At the HSE06 on r2SCAN+rVV10 geometries level, polar orthorhombic (Pca21) ZrO2 with Gd on 6.25% of the cation sites and compensating vacancies on 1.56% of the O sites ((111) film at +1% biaxial strain, one quasi-random Zr30Gd2O63 cell, lowest unconstrained path found for polarization reversal in 32 formula units) (remark: not checked against measurements) shows a switching barrier Eb of 10.3 meV per formula unit.
According to transition-state theory on ωB97M-V//r2SCAN+rVV10, the reaction O-H* + Hf(NEtMe)4 → O-Hf(NEtMe)3* + HNEtMe (Hf(NEtMe)4 = tetrakis(ethylmethylamido)hafnium) at a full inhibitor layer of bis(dimethylamino)dimethylsilane (bound by SiMe2(NMe2)2 + H* → SiC4H12N* + C2H7N; 1.7 per nm²), less one molecule per cell, on amorphous HfO2 surface with an OH density of 6.7 nm⁻² (supercell area 1.19 nm², p_gas = 10 Pa) (remark: not checked against measurements; crowded by its periodic images; one patch of a glass that a learned potential made; other bonds change too; with estimated vibrations) has an Arrhenius activation energy of the reaction from the adsorbed state at 250 °C of 0.00 eV and a log10 of the rate constant from the adsorbed state in s⁻¹ at 250 °C of 9.4.
According to r2SCAN, cubic scandium trialuminide (Al3Sc) [Pm-3m, No. 221] (L1_2 phase, under uniaxial tensile stress along [100]) has a transverse strain along [010] at 1% tensile strain of -0.2 %, a transverse strain along [010] at 2.5% tensile strain of -0.4 %, a transverse strain along [010] at 5% tensile strain of -0.7 %, a transverse strain along [010] at 7.5% tensile strain of -1.0 %, a transverse strain along [010] at 10% tensile strain of -1.3 % and a transverse strain along [010] at 12.5% tensile strain of -1.7 %.
At the r2SCAN molecular dynamics level, the recoil ejection of SiF2 from the surface of fluorine-modified silicon (100) (starting surface: clean, p(2×2) asymmetric dimers, amount added: 10.2 atoms/nm²) (single trajectory, recoil energy 5.413 eV, whole SiF2 group kicked along the outward surface normal, 2 Si–Si bonds to the surface, group's Si atom 1.49 Å below the topmost atom, 1.18 nm² cell, 0 K) shows a force on SiF2 at 244.73 fs (positive back toward the surface) of 0.03 eV/Å.
At the PBE0-D3(BJ)//ωB97X-D3(BJ) level, the gas-phase dissociation Ge(OH)3 → Ge(OH)2 + OH (remark: not checked against measurements) shows a bond strength (BDE, 0 K) of 2.08 eV.
According to HSE06 ΔSCF, an O atom (bonded to 1 Si at 1.63 Å and 2 Al at 1.87 to 1.88 Å; 2.5 Å from the defect's centre; 1.1 Å into the amorphous Al2O3 from the interface) at an O vacancy with added F (charge +1; 0.3 Å into the amorphous Al2O3 from the interface) in a stack of amorphous Al2O3 on an amorphous SiO2 substrate (remark: atoms' shifts narrowly missed their lab check; one small model of the interface; includes a wider rearrangement of the stack) has an O 1s XPS peak shift toward higher binding energy from the average position inside the amorphous Al2O3 before the defect is introduced of 1.96 eV.
According to HSE06, a substitutional yttrium impurity at the lithium site (YLi) in ferroelectric lithium metaniobate (remark: a further charge may be stable) has a highest stable defect charge state of 2 e and a minimum stable charge state of 0.00 e.
At the LAK on r2SCAN geometries level, an O atom (bonded to 1 In, 1 Ga and 2 Zn at 1.87 to 2.27 Å) in amorphous In-Ga-Zn oxide (In:Ga:Zn = 2:2:1) (defect-free, quenched sample 6) (remark: such values missed their lab check; a learned potential made the glass) shows a ¹⁷O quadrupole coupling constant (C_Q) of -3.48 MHz.
At the r2SCAN level, a Zn atom (bonded to 4 O; 3.38 Å from the defect) at an O vacancy (charge +2; the missing O was bonded to 3 In; nearest metals In at 2.4 Å, In at 2.6 Å, In at 2.9 Å, In at 2.9 Å and Zn at 3.2 Å) in amorphous 10:1:1 indium-gallium-zinc oxide (remark: such values missed their lab check; a learned potential made the glass) shows a ⁶⁷Zn C_Q of 35.8 MHz and a quadrupole asymmetry parameter η of 0.30.
At the r2SCAN level, an In atom (neighbours O at 2.09, 2.14 and 2.15 Å; nearest metal Ga at 2.95 Å; 1.79 Å from the defect) with the most spin in its sphere at an O vacancy holding one H (charge 0; as H on metal; the missing O was bonded to 2 In and 1 Ga; nearest metals Ga at 1.6 Å, In at 1.8 Å, In at 3.2 Å, Ga at 3.2 Å and Zn at 3.5 Å) in amorphous In-Ga-Zn oxide (In:Ga:Zn = 2:1:2) (remark: not checked against measurements; a learned potential made the glass; this method's Ga and In couplings were 30 to 70% too small in two measured radicals; the isotropic part lacks core polarization; this form is never the stable one in HSE06) shows an isotropic part of the ¹¹⁵In hyperfine tensor of 5437 MHz, a ¹¹⁵In A-tensor principal value (smallest by absolute value) of 5338 MHz, an A_mid(¹¹⁵In) (hyperfine principal value of intermediate magnitude) of 5340 MHz and a ¹¹⁵In hyperfine coupling tensor principal component (largest in magnitude) of 5634 MHz.
According to ωB97M-V//ωB97X-D3(BJ), gaseous SiH(OH)2 (name: hydridodihydroxosilicon) has a Si 3p character of the excess-electron orbital in the relaxed anion of 53 %, a Si 3s character of the excess-electron orbital in the relaxed anion of 23 %, a H 1s character of the excess-electron orbital in the relaxed anion of 10 %, an O 2p character of the excess-electron orbital in the relaxed anion of 9 % and an RMS orbital radius of the additional electron in the relaxed negative ion of 1.8 Å.
At the CCSD(T)-corrected RPA+rSE//r2SCAN+rVV10 level, H2O on OH-terminated 4H-SiC(0001), all top-layer Si dangling bonds capped by OH (molecularly adsorbed at 1.02 per nm²) (remark: not checked against measurements; an idealized termination) shows a ΔE_ads (negative means binding) of -0.39 eV.